DFT results

a learned potential gives amorphous Ge18Te82 a density of 5.432 g/cm³, a number density of 27.79 atoms/nm³ and a mean coordination of 2.566.

r2SCAN+rVV10 gives a-SnO2-ZrO2-Ga2O3-In2O3 (34.2 mol% ZrO2, 14.6 mol% Ga2O3 and 12 mol% In2O3, balance SnO2) (remark: a learned potential made the glass) a density of 6.081 g/cm³, a Young's modulus of 125 GPa, a mean coordination of the cations of 5.70, a mean bond length of 2.072 Å and a formation energy of -2.36 eV/atom.

r2SCAN+rVV10 predicts that amorphous Zn66In25Al9 oxide (remark: a learned potential made the glass) has a density of 5.731 g/cm³, a Young's modulus of 98.2 GPa, a mean coordination of the cations of 4.50, a mean bond length of 2.017 Å and a formation energy of -1.77 eV/atom.

r2SCAN+rVV10 predicts that a-Al0.8Si0.12Y0.08OxNy (N/(N+O) = 0.39) (remark: a learned potential made the glass) has a density of 3.272 g/cm³, a Young's modulus of 171 GPa, a mean coordination of the cations of 4.36, a mean bond length of 1.883 Å and a formation energy of -2.45 eV/atom.

r2SCAN+rVV10 gives a-SiO2-SrO-B2O3 (25.3 mol% SrO and 5.3 mol% B2O3, balance SiO2) (remark: a learned potential made the glass) a density of 2.922 g/cm³, a Young's modulus of 62.0 GPa, a mean coordination of the cations of 4.60, a mean bond length of 1.959 Å and a formation energy of -3.04 eV/atom.

r²SCAN predicts that amorphous Co74B26 (remark: a learned potential made the glass) has a density of 8.209 g/cm³, a mean coordination of 12.1, a mean bond length of 2.367 Å and a formation energy of 0.00613 eV/atom.

r2SCAN+rVV10 predicts that a-Ge5Se20Te75 (remark: a learned potential made the glass) has a density of 5.441 g/cm³, a Young's modulus of 17.9 GPa, a mean coordination of 2.26, a mean bond length of 2.717 Å and a formation energy of 0.0796 eV/atom.

r2SCAN+rVV10 predicts that amorphous Hf75Zr19Al6 oxynitride with 33% N (remark: a learned potential made the glass) has a density of 8.863 g/cm³, a Young's modulus of 171 GPa, a mean coordination of the cations of 6.08, a mean bond length of 2.126 Å and a formation energy of -2.99 eV/atom.